We ran r2SCAN on Fe2 Ir1 Rh6 Ti3 [No. 12] and found that its net spin moment is 0.7 μ_B/atom.